Crystal; Symmetry; System; Theory; Remark; Result; measured
NiPdSb; F-43m, #216; on the lattice of AuNiSb; r2SCAN; -; "mean distance to the nearest neighbour 2.612 Å; mean distance from the Pd site to its 4 nearest neighbours 2.612 Å"; -
Au2BaCdZn; F222, #22; -; r2SCAN; -; volume 24 Å³ per atom; -
AsLa4PSb2; P2/m, #10; -0.5% uniaxial strain along [001]; PET-OMat-S (machine-learned potential); -; lowest optical phonon at the zone centre (negative if imaginary) 65.95 cm⁻¹; -
Cu2LaSe4Y; P-3m1, #164; -; r2SCAN+D3(BJ); -; formation energy -1.3 eV per atom; -
Al2CuHf2Ni3; P-4m2, #115; -; PET-OMat-S (machine-learned potential); -; lowest optical phonon at the zone centre (negative if imaginary) 50.27 cm⁻¹; -
CaCl3SbSr2; P4/mmm, #123; -; PBEsol; -; bulk modulus 31 GPa; -
CHgNiRh2; P4/mmm, #123; -; MS1; -; density of states within about 0.2 eV of the Fermi level 0.369 states/eV per atom; -
magnesium orthogermanate; I-42m, #121; -; GW (G₀W₀@HSE06); -; calculated smallest direct gap 7.124 eV; Mg2GeO4 (spinel, Fd-3m): optical gap 5.1 eV (film, spectroscopic ellipsometry)
As2CaMg3N6; P1, #1; -; LDA; doubtful: it includes the strain energy of another functional's geometry; formation energy -0.9 eV per atom; -
cerium nickel borocarbide; I4/mmm, #139; -; PBEsol; -; density of states within about 0.2 eV of the Fermi level 0.948 states/eV per atom; -
thallium(I) orthovanadate; Imm2, #44; +1.5% uniaxial strain along [100], other dimensions held; evGW@r2SCAN; -; calculated smallest direct gap 4.508 eV; -
O6SeSrZr; P312, #149; on the lattice of SrZrTeO6; r2SCAN; -; calculated band gap 2.3 eV; -
RhTi2Zr; P4/mmm, #123; -; PET-OMat-S (machine-learned potential); -; "shear modulus (Hill average) 47.67 GPa; Young's modulus (Hill average) 126.5 GPa; elastic constant C11 171.8 GPa; elastic constant C12 116.9 GPa; elastic constant C13 85.45 GPa; elastic constant C33 181.2 GPa"; -
MoN6W2; C222, #21; at 1 GPa; optB88-vdW; -; volume 21 Å³ per atom; -
NbSe4Ti; P2/m, #10; +1% biaxial strain in the (001) plane; HSE06+D3(BJ); -; volume 20 Å³ per atom; -
As3Cs2K2Mg4Sb; I4mm, #107; -1.5% biaxial strain in the (001) plane; r2SCAN; -; volume 30 Å³ per atom; -
CuGa2Zr; P4/mmm, #123; at 1.5 GPa; LDA; -; volume 15 Å³ per atom; -
N6Sc5Y; P-3m1, #164; -; LDA; -; density of states within about 0.4 eV of the Fermi level 0.043 states/eV per atom; -
O6Sn2Zr; P-31m, #162; on the lattice of ZrGe2O6; PBEsol; without LO-TO splitting; highest zone-center phonon 876 cm⁻¹; -
CaFeOS; P2_1, #4; -2.4% biaxial strain in the (100) plane; HSE06; -; longest distance from Ca to its first shell of neighbours 2.303 Å; -
MoNbW4; Amm2, #38; -; LDA; -; density of states within about 0.4 eV of the Fermi level 0.462 states/eV per atom; -
AsBIn3P3; Cm, #8; -; r2SCAN; -; electron effective mass 0.13 electron masses; -
chalcopyrite zinc silicon diphosphide; -; +1.5% biaxial strain in the (001) plane; MACE-MPA-0+D3(BJ) (machine-learned potential); -; "energy relative to the unstrained cell 3.005 meV/atom; mean in-plane stress, positive in tension 1.675 GPa"; -
ordered InAs0.8Sb0.2; I-4m2, #119; +2.4% uniaxial strain along [001], other dimensions held; GFN1-xTB (tight binding); without LO-TO splitting; highest zone-center phonon 226 cm⁻¹; -